DFT results

[hybrid DFT (HSE06)] RbGaTe₂ in Ama2, #40: ΔEf = -0.78 eV atom⁻¹
[WC] MnFeSi4 in P4/mmm: average DOS within approximately ±0.2 eV of the Fermi level = 0.576 states/eV per atom, spin polarization around the Fermi energy = -24.63 %, largest local magnetic moment (spin contribution) = 0.293 Bohr magnetons